Q: What does DFT (PBE) give for Zn4Sn2SiGeO12 (#146) (at 10 GPa)?
A: The hole effective mass (harmonic mean over directions) is 2.542 m0.

Q: What does DFT (PBEsol) give for HfSiO4 (F-43m) (+2% biaxial strain in the (111) plane) (remark: doubtful)?
A: The hole effective mass (harmonic mean over directions) is 1.772 m0.